Calculated properties

Q: What does r2SCAN give for the (201) Ge3MoO8 surface (C2/m)?
A: The E_surf is 1.19 J/m2.

Task: estimate the r2SCAN result for the (120) Ag3VO4 surface (Pmn2_1).
Answer: E_surf 0.40 J/m2

Task: estimate the r2SCAN+rVV10 result for Na5Cd4ReO10 (C2/m).
Answer: shear elastic modulus 44 GPa and E 112 GPa

Task: estimate the r2SCAN result for Y2Ru2Al (Immm).
Answer: magnetic moment 0.00 μB per atom

Q: What does r2SCAN give for Fe3Ni2Si3 (P6_3/mcm)?
A: The site magnetic moment (max.) is 2.30 Bohr magnetons, the saturation magnetization is 0.00 T, the absolute spin polarisation at the Fermi level is 0.00 % and the energy of the lowest non-ferromagnetic order relative to the ferromagnetic state is -23 meV per magnetic atom.

Q: What does r2SCAN give for LiPt2Al (P4/mmm)?
A: The negative of the reaction energy for N2 uptake is 1.68 eV per molecule and the N2 mass uptake (step 1) is 3.3 %.

Q: What does r2SCAN give for BaGa2GeTe5 (P2_1)?
A: The atomic volume is 34.9 Å3/atom.

Q: What does r2SCAN give for SiO (I4/mcm)?
A: The magnetic moment is 0.00 μB per atom.

Q: What does r2SCAN give for Ge3SiTe5 (P-3)?
A: The magnetic moment is 0.00 μB per atom.

Q: What does r2SCAN give for Zr2Cr3Si5 (P-4m2)?
A: The calculated E_gap is 0.00 eV.

Q: What does r2SCANh give for NbO2 (P-4)?
A: The calculated minimum direct band gap is 0.93 eV, the volumetric mass density is 4.67 g/cm3 and the decomposition energy (negative if stable) is 170 meV/atom.
When NbO2 (tetragonal, I41/a) is measured, the density is 5.9 g/cm³ (theoretical density).

Task: estimate the r2SCAN+rVV10 result for the (130) CNCl surface (Pmmn).
Answer: E_surf 0.11 J/m2

Task: estimate the r2SCAN result for Mo9Si (P2/m).
Answer: volumetric mass density 9.61 g/cm3, decomposition energy (negative if stable) 118 meV/atom, cohesive energy (E_coh) 5.55 eV per atom and total density of states (TDOS) at EF 0.73 per eV per atom

Q: What does HSE06 give for rhombohedral AlF3?
A: The calculated E_gap is 10.52 eV.
When it is measured, the band gap is 11.0 eV (approximate value).

Task: estimate the r2SCAN result for Y2TiN2 (P6_3/mmc).
Answer: volumetric mass density 5.09 g/cm3, decomposition energy (negative if stable) 283 meV/atom, cohesive energy (E_coh) 5.83 eV per atom and total density of states (TDOS) at EF 0.42 per eV per atom

Q: What does r2SCAN give for Ag2HfSiO5 (P2_12_12_1)?
A: The volumetric mass density is 7.32 g/cm3, the decomposition energy (negative if stable) is 41 meV/atom and the cohesive energy (E_coh) is 5.75 eV per atom.

Task: estimate the the relaxation of a second structure type (r2SCAN+rVV10) result for rock-salt MgPo.
Answer: calculated Eg^KS(zinc-blende phase) − Eg^KS(initial phase) 1.28 eV and volume difference of the zinc-blende polymorph relative to the original structure 27.8 %

Q: What does r2SCAN+U+rVV10 give for Cu2CoSbO5 (C2/c) (remark: the magnetic order is undecided)?
A: The magnetic moment is 0.00 μB per atom.

Q: What does HSE06 give for MgTiO2 (R3m)?
A: The magnetic moment is 0.00 μB per atom.

Task: estimate the r2SCAN result for Sr3RuCu2 (P6_3/mcm).
Answer: magnetic moment 0.00 μB per atom

Q: What does r2SCAN give for SrLaFeRuO6 (P21)?
A: The magnetic moment is 0.00 μB per atom.

Q: What does r2SCAN+rVV10 give for CoSiTe4 (P2/m)?
A: The atomic volume is 24.5 Å3/atom.

Task: estimate the r2SCAN result for the (10-11) Nb6Mn6ZnGaSi4 surface (P-62m).
Answer: E_surf 2.13 J/m2

Q: What does r2SCAN+U+rVV10 give for MnSnVO6 (Pbcn)?
A: The atomic volume is 10.6 Å3/atom.

Q: What does r2SCAN+U give for AgMnFeO4 (P2/c)?
A: The decomposition energy (negative if stable) is 49 meV/atom.

Q: What does HSE06+D3 give for Bi2Ga4O8(O2) (P2_1/c)?
A: The calculated minimum direct band gap is 4.22 eV and the volumetric mass density is 7.18 g/cm3.

Q: What does r2SCAN give for TaWMn3Ge (P6_3mc) (remark: the magnetic order is undecided)?
A: The site magnetic moment (max.) is 2.09 Bohr magnetons, the saturation magnetization is 0.00 T, the absolute spin polarisation at the Fermi level is 0.00 % and the energy of the lowest non-ferromagnetic order relative to the ferromagnetic state is -38 meV per magnetic atom.

Task: estimate the r2SCAN result for Li18Rh4Be3H15 (I4mm).
Answer: shear elastic modulus 41 GPa and E 96 GPa

Q: What does r2SCAN+rVV10 give for NbVS3 (P-3c1)?
A: The absolute spin polarisation at the Fermi level is 68 %.

Task: estimate the r2SCAN result for Be2GeO4 (I-42d).
Answer: shear elastic modulus 108 GPa and E 270 GPa

Task: estimate the r2SCAN result for Cs2KScF6 (Fm-3m).
Answer: volumetric mass density 3.99 g/cm3, decomposition energy (negative if stable) -42 meV/atom and cohesive energy (E_coh) 4.75 eV per atom

Task: estimate the r2SCAN result for SrCu3SbO5 (P1).
Answer: atomic volume 13.2 Å3/atom